First-principles data

Task: estimate the PBEsol result for Ti2CoNi2Si10 in R-3m.
Answer: near-Fermi-level density of states (DOS, window half-width ≈ 0.4 eV) 0.304 states/eV per atom

Q: What does LDA give for TiNb2Ge in Cmcm?
A: The near-Fermi-level density of states (DOS, window half-width ≈ 0.4 eV) is 0.847 states/eV per atom.

Q: What does HISS give for V2Mo2Al3 in R-3m?
A: The near-Fermi-level density of states (DOS, window half-width ≈ 0.4 eV) is 0.404 states/eV per atom.

Task: estimate the r2SCAN result for W incorporated on the Nb sublattice (site 3 of 4) in Nb2CN in P3m1 (6.25% W substitution).
Answer: near-Fermi-level density of states (DOS, window half-width ≈ 0.4 eV) 0.374 states/eV per atom

Task: estimate the MS-B86bl result for Pt substituting for Au in CaAu4Cd2 in I4/mmm (1 in 16).
Answer: near-Fermi-level density of states (DOS, window half-width ≈ 0.4 eV) 0.292 states/eV per atom

Q: What does r²SCAN+rVV10 give for Sr3Ni4Cu4 in I-42m (remark: doubtful: the average over energy may be far from the value at the Fermi level itself, and can even change the other way)?
A: The near-Fermi-level density of states (DOS, window half-width ≈ 0.4 eV) is 0.735 states/eV per atom.

Task: estimate the HSE06 result for Sn substituting for Ti in ScTiO in P4/nmm (1 in 8).
Answer: near-Fermi-level density of states (DOS, window half-width ≈ 0.4 eV) 0.402 states/eV per atom

Q: What does r2SCAN give for Al substituting for Zn in Sr5Mg4Zn in P4/mmm (1 in 4)?
A: The near-Fermi-level density of states (DOS, window half-width ≈ 0.4 eV) is 0.805 states/eV per atom.

Task: estimate the HSE06 result for S incorporated on the O sublattice (next to 4 Ba and 2 La) in Ba3LaO4 in P-1 (on 1 of 16 sublattice sites).
Answer: near-Fermi-level density of states (DOS, window half-width ≈ 0.4 eV) 0.214 states/eV per atom

Q: What does LDA give for V2Al3 in C2/m?
A: The near-Fermi-level density of states (DOS, window half-width ≈ 0.4 eV) is 0.513 states/eV per atom.

Task: estimate the r2SCAN result for a neutral vacancy on the Mo sublattice in VMo in Fd-3m (cell size N_atoms = 32).
Answer: near-Fermi-level density of states (DOS, window half-width ≈ 0.4 eV) 0.973 states/eV per atom

Task: estimate the r2SCAN result for a neutral vacancy on the Ge sublattice in ordered W0.5Mo0.5Ge0.25Si1.75 in P4mm (cell size N_atoms = 48).
Answer: near-Fermi-level density of states (DOS, window half-width ≈ 0.4 eV) 0.240 states/eV per atom